Within r2SCAN, for the best-conducting or the mean polarisation, CoGaGe in F-43m (remark: above a zero of ε1 at 2.07 eV that is too damped to count) is found to have a lowest plasmon excitation energy (polarization-averaged or polarized along the best-conducting direction) of 17.75 eV.